With r2SCAN meta-GGA, we obtain for a Ga atom (bonded to 4 O; 3.80 Å from the defect) at interstitial H (charge -1; as a hydroxyl; nearest metals Ga at 2.5 Å, In at 2.6 Å, Zn at 2.8 Å, In at 3.0 Å and In at 3.1 Å) in low-density amorphous InGaZnO₄ (5.24 g/cm³) (remark: such values missed their lab check; a learned potential made the glass; metals trap two of the electrons, and in HSE06 such forms are almost never as stable as charge +1) a ⁷¹Ga C_Q of 14.2 MHz and a quadrupolar asymmetry parameter ηQ of 0.43.